Calculated properties

BiAsSe2Te, nanosheet by DFT (PBE) (remark: doubtful) → electron affinity 5.0 eV
HfSSe, sheet by DFT (r2SCAN) (remark: doubtful) → electron affinity 5.0 eV